alpha-BeI₂ [Ibam] by r2SCAN+rVV10 shifted to the HSE06 gap => index of refraction for a-polarized light (589 nm) 2.01, real part of the refractive index for E ∥ b at 589 nm 2.02, refractive index for 589 nm light polarised parallel to the c-axis 2.09 [expt.: refractive index 1.988 (orthorhombic, at 589 nm, greatest principal value)]
Rb3CeSm3Se8 [R-3m] by r2SCAN+rVV10 shifted to the HSE06 gap => n(E ⊥ c) at 589 nm 2.64, refractive index for 589 nm light polarised parallel to the c-axis 2.26
triclinic C₁₂H₁₁BrN₂O [P1̄] by r2SCAN+rVV10 shifted to the HSE06 gap => index of refraction at 589 nm for light polarized 42° from the c-axis 1.55, index of refraction at 38° to the a-axis for a wavelength of 589 nm 1.88, index of refraction at 589 nm for light polarized 49° from the c-axis 2.61
C4H9Br3FMnN [P21] by r2SCAN+rVV10 shifted to the HSE06 gap => index of refraction at 589 nm for light polarized 35° from the c-axis 1.72, index of refraction at 14° to the a-axis for a wavelength of 589 nm 1.74, real part of the refractive index for E ∥ b at 589 nm 1.77